Simulation summary

According to PBEsol, In₅PSb₄ (R3m, #160) (remark: doubtful: it relaxed to a cell whose proportions differ from the given one's by over 8%) has a density of states within about 0.4 eV of the Fermi level of 0.057 states/eV per atom.
At the PBE level, Si substituting for Al (Si_Al) in AlFe₃ (Fm-3m, #225) (1/8 substitution) shows a density of states within about 0.4 eV of the Fermi level of 0.976 states/eV per atom, a spin polarisation near the Fermi level of -15.98 %, a net spin moment of the cell of 43.67 μB and a largest spin moment on one atom of 2.343 μB.
At the WC level, Mg substituting for Li (Mg_Li) in LiInO (P4/mmm, #123) (doped with 25% magnesium, biaxially strained by -1.5% in the ordered crystal's own (001) plane) shows a density of states within about 0.4 eV of the Fermi level of 0.147 states/eV per atom.
According to r2SCAN+rVV10, O substituting for N (O_N) (next to 4 Ti and 2 Zr) in TiZrN₂ (P4/mmm, #123) (doped with 25% oxygen) has a density of states within about 0.4 eV of the Fermi level of 0.509 states/eV per atom.